First-principles data

Q: What does r²SCAN give for a (331) slab of rock salt VH (space group No. 225)?
A: The work function is 4.13 eV.

Task: estimate the r²SCAN result for a (-111) slab of Ni7PdSi8 (space group No. 2) (NSP calculation).
Answer: work function 4.60 eV